First-principles data

Within r²SCAN+rVV10, MeOH adsorbed on hydroxylated monoclinic HfO2(001), with 7.6 bridging OH per nm² (coverage 0.95 per nm², intact) is found to have a closest bonding distance of adsorbate O to surface Hf of 2.36 Å, a shortest O-H···O hydrogen bond length, from the adsorbate's H to the acceptor of 1.89 Å, a maximum change in O–H bond length upon adsorption of 0.026 Å, a maximum change in C–O bond length upon adsorption of 0.017 Å and a maximum change in C–H bond length upon adsorption of -0.008 Å.